Simulation summary

Crystal, Symmetry, System, Theory, γ_surf [J/m2]
Sc3AsS3, "I4132, cubic", (110) surface, r2SCAN, 0.78
HgSc2Se4, "Fd-3m, cubic", (100) surface, r2SCAN, 0.47